Computed values

Calculations on an isolated slab with 8 metal-atom layers built from bulk ferroelectric Pca21 HfO<sub>2</sub> in the (110) orientation (polarization along c, H<sub>2</sub>O adsorbed on both sides, 5 per side per 36 Å² surface cell) with r²SCAN+rVV10 (remark: not checked against measurements; some molecules are loosely bound and turn easily; sensitive to the arrangement of H) yield an avg. bond length (cation layer no. 7 from the higher-vacuum-level surface) of 2.121 Å and an avg. bond length (cation layer no. 8 from the higher-vacuum-level surface) of 2.125 Å.

With r²SCAN+rVV10, we obtain for an isolated slab with 8 metal-atom layers built from bulk ferroelectric Pca21 ZrO<sub>2</sub> in the (011) orientation (polar axis c, in-plane lattice relaxed, with areas as cut, with 1 × (OH⁻ added on the positive face and H⁺ added on the negative face) per 38 Å² cell) (remark: not checked against measurements) a mean bond length in cation plane 7 from the P+ surface of 2.150 Å and a mean bond length in cation plane 8 from the P+ surface of 2.090 Å.

Calculations on an unsupported 16-cation-layer Hf<sub>0.5</sub>Zr<sub>0.5</sub>O<sub>2</sub> (100) slab cleaved from the tetragonal P42/nmc phase (Miller indices referred to a 3.6 × 3.6 × 5.2 Å cell, alternating Hf and Zr planes, clean surface) with r²SCAN+rVV10 (remark: not checked against measurements) yield a mean cation–anion bond length in cation layer 7 (numbered from the surface, average of the two faces) of 2.146 Å and a mean cation–anion bond length in cation layer 8 (numbered from the surface, average of the two faces) of 2.150 Å.